DFT results

| formula | space group | system | theory | plasma energy of the free electrons [eV] |
|---|---|---|---|---|
| 3R-tantalum carbosulfide | - | - | r2SCAN, from the optical spectrum | 4.23 |
| hexagonal GeTaS2 | P6_3/mmc, No. 194 | wavelength: 633, thickness: 10 | r2SCAN, from the optical spectrum | 4.25 |
| rhombohedral intermetallic BaTl6 | R-3m, No. 166 | - | r2SCAN, from the optical spectrum | 5.53 |
| orthorhombic KGeTe | Cmcm, No. 63 | wavelength: 633, thickness: 10 | PBEsol, from the optical spectrum | 3.09 |
| monoclinic calcium platinum silicide (CaPtSi) | P2_1/c, No. 14 | - | r2SCAN, from the optical spectrum | 2.68 |
| orthorhombic molybdenum dioxide | Pbcn, No. 60 | - | r2SCAN, from the optical spectrum | 1.80 |
| tetragonal intermetallic BaPd2Sn2 | P4/nmm, No. 129 | wavelength: 532, thickness: 10 | PBEsol, from the optical spectrum | 4.35 |
| tetragonal intermetallic BaSn2Bi | P4/mmm, No. 123 | - | r2SCAN, from the optical spectrum | 6.39 |